Simulation summary

Compound; Case; Method; Remark; As 3d core-level shift (CLS) referenced to the ideal bulk crystal [eV]
AsGa; complex formed by interstitial H and a Cu dopant on a Ga site (H_i–Cu_Ga), charge -1, atom: As with 1 Cu at 2.32 Å and 3 Ga at 2.42 Å, 2.3 Å from the defect; HSE06 ΔSCF on r2SCAN geometries; "such values missed their lab check; one k-point can split like atoms by about 0.3 eV"; -0.70